| compound | symmetry | functional | result |
|---|---|---|---|
| BaMn(SO4)2 | R-3 | r2SCAN+U | hole eff. mass (ab plane) 3.2 m_0; m$_{h}$* (∥ c) 26 m_0 |
| monoclinic Cs$_{3}$K$_{2}$AgCl$_{6}$ | C2/m | r2SCAN+rVV10 | mean atomic volume 32.9 Å³/atom |